Calculated properties

According to r²SCAN+U, CoF$_3$ [P4/mbm, no. 127] has a mean Bader basin volume (Co) of 7.1 Å³ and a mean Bader basin volume (F) of 14.7 Å³. According to r²SCAN, Ti$_2$PdAl$_8$ [P4/mmm, no. 123] has a field gradient Vzz (Ti) of -0.67 ×10²¹ V/m², a field gradient's asymmetry (Ti) of 0.00, a quadrupole coupling size (Ti) of 4.02 MHz, a highest NQR line (Ti) of 0.860 MHz, a field gradient Vzz (Pd) of 4.46 ×10²¹ V/m² and a field gradient's asymmetry (Pd) of 0.00.